{"compound": "orthorhombic CoAl2SO8", "space_group": "Cmmm", "system": "-1.6% equibiaxial strain in (001)", "method": "r2SCAN", "remark": "doubtful: two programs disagree under PBEsol", "E(ε) − E(0) [meV/atom]": 7.028}
{"compound": "monoclinic Hg3Zn3Se4Te2", "space_group": "Cm", "system": "+1.6% equibiaxial strain in (100)", "method": "PBEsol", "E(ε) − E(0) [meV/atom]": 2.796, "average of the two in-plane principal stresses (tension taken as positive) [GPa]": 1.047}
{"compound": "In3AlP2Sb2", "space_group": "P3m1", "system": "+1% biaxial strain in the (10-10) plane, other dimensions held", "method": "LAK", "E(ε) − E(0) [meV/atom]": 1.900, "average of the two in-plane principal stresses (tension taken as positive) [GPa]": 1.164}
{"compound": "orthorhombic CuAlSSe", "space_group": "I212121", "system": "+3% equibiaxial strain in (010)", "method": "r2SCAN", "E(ε) − E(0) [meV/atom]": 10.15, "average of the two in-plane principal stresses (tension taken as positive) [GPa]": 2.708}